{"formula": "tetragonal Au1 In1 Mg1 Rh1", "sg": "P4mm", "xc": "r2SCAN", "shear modulus [GPa]": 32.4, "Young's modulus [GPa]": 89.2, "Poisson ratio": 0.38, "density [g/cm³]": 10.7, "hydrostatic bulk modulus [GPa]": 119, "universal anisotropy index": 4.4}
{"formula": "tetragonal Ni1 Rh4 Sn1 Zn2", "sg": "P4/mmm", "xc": "r2SCAN", "interband ε2 (3 eV)": 13, "interband ε2 (5 eV)": 5.3}
{"formula": "PtSc7Cl12", "sg": "R-3", "xc": "r2SCAN shifted to the HSE06 gap", "refractive index at long wavelengths": 2.53, "electronic permittivity": 6.39, "refractive index at 589 nm": 2.48, "birefringence at long wavelengths": 0.139, "birefringence at 589 nm": 1.217, "onset of direct absorption at 1 per μm [eV]": 1.28}
{"formula": "rhombohedral Ag6 F12 Rh1", "sg": "R-3", "xc": "r2SCAN", "resistivity times mean free path along worst axis [×10⁻¹⁶ Ω m²]": 183, "spin polarisation of current [%]": -100}
{"formula": "SrMg2Pd2", "sg": "I4/mmm", "xc": "r2SCAN", "elastic constant (C11) [GPa]": 84.7, "elastic constant (C12) [GPa]": 40.6, "elastic constant (C13) [GPa]": 50.2, "elastic constant (C33) [GPa]": 94.9, "elastic constant (C44) [GPa]": 25.9, "elastic constant (C66) [GPa]": 30.3}
{"formula": "rhombohedral Ca1 Ni9 Zr2", "sg": "R-3m", "xc": "r2SCAN", "magnetisation [T]": 0.11, "spin polarisation at Fermi level [%]": -49}
{"formula": "monoclinic B5 Pd2 Pt12", "sg": "C2/m", "xc": "r2SCAN", "formation energy [eV/atom]": -0.20}
{"formula": "hexagonal Ga4 Zr5", "sg": "P6_3/mcm", "xc": "r2SCAN", "electrons per atom (filled shells, Zr 4d)": 3.1, "band centre from the Fermi level (filled shells, Zr 4d) [eV]": -1.56, "electrons per atom (filled shells, Ga 4s)": 1.1, "band centre from the Fermi level (filled shells, Ga 4s) [eV]": -6.35, "electrons per atom (filled shells, Ga 4p)": 2.3, "band centre from the Fermi level (filled shells, Ga 4p) [eV]": -2.06}
{"formula": "rhombohedral Al7 Ca1 Cu2 Y2", "sg": "R-3m", "xc": "r2SCAN", "field gradient Vzz (Cu) [×10²¹ V/m²]": -0.77, "field gradient's asymmetry (Cu)": 0.00, "quadrupole coupling size (Cu) [MHz]": 4.12, "highest NQR line (Cu) [MHz]": 2.06}
{"formula": "tetragonal In2 Mg1 Y2", "sg": "P4/mbm", "xc": "r2SCAN", "unscreened plasma energy of free electrons [eV]": 3.60, "lowest plasmon [eV]": 12.16, "plasmonic quality −ε1/ε2 at 633 nm": 0.24, "sunlight absorbed by an opaque piece [%]": 44, "daylight through a 10 nm film [%]": 36, "width of hyperbolic range [eV]": 0.00}
{"formula": "Sc4ZrPd", "sg": "P4/mmm", "xc": "r2SCAN", "Neel temperature [K]": 223, "mean field temperature [K]": 327, "Curie Weiss temperature [K]": 232, "magnon bandwidth [meV]": 333}
{"formula": "orthorhombic Co2 Cu1 F8 Sr1", "sg": "Cmmm", "xc": "r2SCAN+U shifted to the HSE06 gap", "refractive index at long wavelengths": 1.51, "electronic permittivity": 2.28, "refractive index at 589 nm": 1.53, "birefringence at long wavelengths": 0.071, "birefringence at 589 nm": 0.086, "Abbe number": 43}